DFT results

* ordered Cs0.25Rb0.25Li0.5Br [Imm2], +2.4% shear strain between [100] and [010]: r2SCAN+D3(BJ) (remark: doubtful) hole mass (harmonic mean over directions) 1.320 m_e